First-principles data

low-density amorphous structure of InGaZnO4 at 4.75 grams per cubic centimetre, In atom (with a share of the trapped electrons; neighbours O at 2.09, 2.11, 2.22 and 2.33 Å; nearest metal In at 2.86 Å; 2.14 Å from the defect) at an O vacancy (charge 0; the missing O was bonded to 3 In; nearest metals In at 1.9 Å, In at 2.1 Å, In at 2.4 Å, Ga at 3.3 Å and Ga at 3.6 Å) | LAK on r²SCAN geometries (remark: such values missed their lab check, which had only other elements; a learned potential made the glass; the sign means little, as η is near 1) | ¹¹⁵In NQCC (C_Q) -298 MHz | quadrupolar asymmetry parameter η_Q 0.93